First-principles data

In<sub>8</sub>Ir(PF<sub>6</sub>)<sub>7</sub>F<sub>6</sub> (space group P-1), spin-unpolarized
functional: DFT (r2SCAN)
density: 3.94 g/cm³
cohesive energy: 3.96 eV/atom

Ca<sub>7</sub>Hg(O<sub>2</sub>)<sub>8</sub> (space group P1)
functional: r2SCAN0
energy of formation: -1.83 eV per atom